HfCoP (Pnma, #62), structure optimized with r2SCAN, axes chosen so that c > a > b / r2SCAN + Boltzmann transport with a constant mean free path (remark: this method missed its lab check; its Fermi surface is small, so slight doping could change this greatly; the bands' parts of the mean Hall coefficient nearly cancel, so unequal scattering could change even its sign) / ordinary weak-field Hall coefficient at 295 K (negative if electron-like) (field along a): -198 ×10⁻¹⁰ m³/C / ordinary weak-field Hall coefficient at 295 K (negative if electron-like) (field along b): 26.8 ×10⁻¹⁰ m³/C / ordinary weak-field Hall coefficient at 295 K (negative if electron-like) (field along c): 130 ×10⁻¹⁰ m³/C / ordinary weak-field Hall coefficient at 295 K (negative if electron-like) (averaged over directions): -13.6 ×10⁻¹⁰ m³/C